compound; case; functional; remark; result
all-amorphous HfO2-on-InGaZn4O7 stack; "added In atom (bonded to 5 O at 2.02 to 2.22 Å; 0.6 Å into the amorphous HfO2 from the interface) at In on Hf's site (charge +1; 0.6 Å into the amorphous HfO2 from the interface) in a stack"; r2SCAN ΔSCF on HSE06 geometries; "atoms' shifts narrowly missed their lab check; one small model of the interface; includes a wider rearrangement of the stack; includes this model's interface dipole"; core-level In 3d binding-energy shift (relative to the mean line inside the amorphous InGaZn4O7 without the defect) -0.21 eV
all-amorphous Al2O3-on-In3GaZn2O8 stack; "In atom (bonded to 4 O at 2.14 to 2.44 Å and 1 Ga at 2.71 Å; 1.9 Å from the defect's centre; 0.3 Å into the amorphous In3GaZn2O8 from the interface) at an O vacancy (charge 0; 1.1 Å into the amorphous In3GaZn2O8 from the interface) in a stack"; HSE06 ΔSCF; "atoms' shifts narrowly missed their lab check; one small model of the interface; includes a wider rearrangement of the stack; atoms move off their sites"; core-level In 3d binding-energy shift (relative to the mean line inside the amorphous In3GaZn2O8 without the defect) -0.22 eV
InGaZnO4 (amorphous, quench rate = 3 K/ps); "In atom (neighbours O at 2.09, 2.12, 2.14, 2.19, 2.21 and 2.47 Å; nearest metal Zn at 2.80 Å), defect-free, melt-quenched sample 6"; LAK ΔSCF on r2SCAN geometries; "not checked against measurements; a learned potential made the glass"; core-level In 3d binding-energy shift (relative to its element's mean in the defect-free film) -0.27 eV
amorphous InGaO_x (In/Ga = 1/1); "In atom (neighbours O at 2.05, 2.06, 2.08, 2.21 and 2.35 Å; nearest metal In at 3.01 Å; 2.61 Å from the defect) at interstitial H (charge +1; as a hydroxyl; nearest metals In at 2.6 Å, In at 2.6 Å, In at 3.0 Å, In at 3.4 Å and In at 3.4 Å)"; LAK ΔSCF on r2SCAN geometries; "not checked against measurements; a learned potential made the glass; without the cell's charged background, about 0.2 eV higher per unit of positive charge"; core-level In 3d binding-energy shift (relative to its element's mean in the defect-free film) -0.02 eV